* a-InGaZnO4 (cooling rate 270 K/ps), O atom (bonded to 2 In and 2 Zn; to 2 In and 1 Zn without the defect; 2.73 Å from the defect) at an O vacancy holding one H (charge -1; as H on metal; the missing O was bonded to 1 In, 1 Ga and 1 Zn; nearest metals Zn at 1.6 Å, In at 2.0 Å, Ga at 2.5 Å, Zn at 3.1 Å and Zn at 3.5 Å): LAK on r²SCAN geometries (remark: such values missed their lab check; a learned potential made the glass; it may ionize in a larger cell; metals trap two of the electrons, and in HSE06 such forms are almost never as stable as charge +1; includes a lasting rearrangement of the glass) ¹⁷O NMR quadrupolar coupling parameter C_Q 1.09 MHz